{"compound": "FeOCl-type ClNZr", "method": "r2SCAN+rVV10", "holes' distance to the next band at their edge [eV]": 0.97, "electrons' least distance to the next band, among the states near their edge [eV]": 1.05, "holes' least distance to the next band, among the states near their edge [eV]": 0.93, "mean hole mass within the layers [mₑ]": 0.51}
{"compound": "potassium tin iodide (KSn₂I₅)", "space_group": "I4/mcm, tetragonal", "method": "r2SCAN+rVV10", "holes' distance to the next band at their edge [eV]": 0.22, "electrons' least distance to the next band, among the states near their edge [eV]": 0.62, "holes' least distance to the next band, among the states near their edge [eV]": 0.00, "mean mass of the heavier carrier [mₑ]": 1.65, "contrast between the electrons' and the holes' directions": 5.6}
{"compound": "antifluorite Li₂O", "method": "r2SCAN", "holes' distance to the next band at their edge [eV]": 0.00, "holes' least distance to the next band, among the states near their edge [eV]": 0.00, "distance from the electrons' edge to the other spin's [eV]": 0.00, "distance from the holes' edge to the other spin's [eV]": 0.00, "mean mass of the heavier carrier [mₑ]": 2.18, "ratio of the heavier carrier's mean mass to the lighter one's": 4.18}
{"compound": "strontium aluminum oxide (SrAl₄O₇)", "space_group": "C2/c, monoclinic", "method": "r2SCAN", "holes' distance to the next band at their edge [eV]": 0.75, "electrons' least distance to the next band, among the states near their edge [eV]": 2.40, "holes' least distance to the next band, among the states near their edge [eV]": 0.67, "distance from the electrons' edge to the other spin's [eV]": 0.00, "distance from the holes' edge to the other spin's [eV]": 0.00}
{"compound": "magnesium aluminum sulfide (MgAl₂S₄)", "space_group": "P6₃mc, hexagonal", "method": "r2SCAN+rVV10", "holes' distance to the next band at their edge [eV]": 0.00, "electrons' least distance to the next band, among the states near their edge [eV]": 0.00, "holes' least distance to the next band, among the states near their edge [eV]": 0.00, "mean hole mass within the layers [mₑ]": 1.58}
{"compound": "lanthanum manganese chromium oxide (La₂MnCrO₆)", "space_group": "C2/m, monoclinic", "method": "r2SCAN", "holes' distance to the next band at their edge [eV]": 0.69, "electrons' least distance to the next band, among the states near their edge [eV]": 0.89, "holes' least distance to the next band, among the states near their edge [eV]": 0.49}
{"compound": "ClINbS₂", "space_group": "Cm, monoclinic", "method": "r2SCAN+rVV10", "holes' distance to the next band at their edge [eV]": 0.97, "electrons' least distance to the next band, among the states near their edge [eV]": 0.15, "holes' least distance to the next band, among the states near their edge [eV]": 0.88, "mean hole mass within the layers [mₑ]": 0.39}
{"compound": "AsBr₃CaGe", "space_group": "P3m1, trigonal", "method": "r2SCAN+rVV10", "holes' distance to the next band at their edge [eV]": 0.00, "electrons' least distance to the next band, among the states near their edge [eV]": 2.73, "holes' least distance to the next band, among the states near their edge [eV]": 0.00, "mean electron mass within the layers [mₑ]": 0.10}